Calculated properties

a Ge dangling bond (backed by two Si and one Ge) with N in place of the Ge near the interface of SiO2 on relaxed Si0.5Ge0.5(001), 1.4 Å into the Si0.5Ge0.5 from interface 1 by r2SCAN (remark: one site in one model; shallow levels aren't counted) -> stable charge state for EF from EV to EC in Si0.5Ge0.5 0.00 e